Computed values

Compound & Space group & Method & High-frequency dielectric constant ε$_∞$ (r2SCAN) \\
\hline
Cd$_3$Ba$_4$Li$_2$As$_6$ & Cmcm & r²SCAN & 10.50 \\
β-AlF$_3$ & - & r²SCAN & 1.80 \\
CdBi$_4$O$_8$ & P$\bar{1}$ & r²SCAN & 5.52 \\
Hg$_2$Sb$_3$Cl & C2/c & r²SCAN & 13.26 \\
Sn$_2$Sr$_3$O$_7$ & Cmcm & r²SCAN & 3.76 \\
sulvanite VCu$_3$S$_4$ & P$\bar{4}$3m & r²SCAN & 6.84 \\
wurtzite-stannite CdLi$_2$GeS$_4$ & - & r²SCAN & 4.58 \\
Ba$_2$P$_2$S$_6$ & P2$_1$/c & r²SCAN & 4.64 \\